Computed values

| compound | symmetry | case | theory | remark | result | measured |
|---|---|---|---|---|---|---|
| WTaSeTe3 | P3m1 | - | PBE+D3(BJ) | - | density 9.602 g/cm³; mean distance to the nearest neighbour 2.698 Å; lattice constant a 3.504 Å; lattice constant c 13.44 Å; mean distance from the Ta site to its 6 nearest neighbours 2.770 Å | - |
| MnFeCo2Ni4 | Pmm2 | +1% uniaxial deformation along [100] | r²SCAN | - | density of states within about 0.2 eV of the Fermi level 0.686 states/eV per atom; spin polarisation near the Fermi level -58.83 %; largest spin moment on one atom 3.487 μB | - |
| AlWCo6 | P-6m2 | - | GGA-PBE | - | calculated band gap 0.0 eV | - |
| Ga2NAs | R3m | +0.75% uniaxial strain along [1-100] | GGA-PBE | - | mean transverse strain -0.202 % | - |
| Ti2C | R-3m | - | SCAN | - | density of states within about 0.2 eV of the Fermi level 0.610 states/eV per atom; mean Fermi velocity 3.059 10⁵ m/s | - |
| SbTaC2 | R3m | - | DFT-LDA | doubtful: the cell is unstable against strain in DFT | elastic constant C11 222.2 GPa; elastic constant C12 83.77 GPa; elastic constant C13 6.41 GPa; elastic constant C33 37.94 GPa; elastic constant C44 -10.43 GPa | - |
| Li2CrO4 | Cmcm | - | GGA-PBEsol | - | density 2.895 g/cm³; mean distance to the nearest neighbour 1.747 Å; lattice constant a 5.662 Å; lattice constant b 8.439 Å; lattice constant c 6.236 Å; mean distance from the Li site to its first shell of neighbours 2.096 Å | Li2CrO4 (phenacite structure, R-3): density = 2.426 g/cm³ |
| PbVO3 | P4mm | +0.75% biaxial strain in the (001) plane | r²SCAN | doubtful | hole mass (harmonic mean over directions) 7.122 m_e | - |